Simulation summary

copper gallium diselenide (P$\bar{4}$m2, #115) was studied in PET-OMAD-S (machine-learned potential), where its incompressibility equals 67 GPa. When CuGaSe2 (chalcopyrite, I-42d) is measured, the bulk modulus is 71 GPa.
Ca$_4$Mg$_4$Sn$_3$Ge (I4mm, #107) was studied in DFT-PBEsol, where its incompressibility equals 43 GPa.
RbAgS (P6$_3$/mmc, #194) was studied in DFT-PBEsol, where its incompressibility equals 37 GPa.
Within SevenNet-l3i5 (machine-learned potential), Sr$_2$SnO$_3$F$_2$ (P4/nmm, #129) is found to have an incompressibility of 83 GPa.
Mo$_2$RhPt (Pmmm, #47) was studied in PET-OMat-S (machine-learned potential), where its incompressibility equals 259 GPa.
BaAcGaO$_4$ (I4mm, #107) was studied in DFT-PBEsol, where its incompressibility equals 136 GPa.
Within PET-MAD-S 1.6 (machine-learned potential), BaPt$_3$B$_2$ (P6/mmm, #191) is found to have an incompressibility of 167 GPa.
Within DFT-HSE06, MoRu$_3$Ge$_2$ (P4/mmm, #123) is found to have an incompressibility of 279 GPa.